CaF2 (Fm-3m) (fluorite-type structure, in tension along [100], other stresses relaxed) was studied in r2SCAN (remark: past the first instability in r2SCAN), where its length of the most stretched F–F bond at 57.5% tensile strain equals 4.280 Å and its length of the most stretched F–F bond at 60% tensile strain equals 4.348 Å.